## LaPdAl2 [Cmcm]
r2SCAN meta-GGA results
density of states at the Fermi level: 0.47 per eV per atom

## ZnTi3N2 [P63/mmc]
r2SCAN meta-GGA results
density of states at the Fermi level: 0.38 per eV per atom

## La2Ni3IrGe4 [P-4m2]
r2SCAN meta-GGA results
density of states at the Fermi level: 0.49 per eV per atom

## Ca3Ga2Sn4 [C2/m]
r2SCAN meta-GGA results
density of states at the Fermi level: 0.21 per eV per atom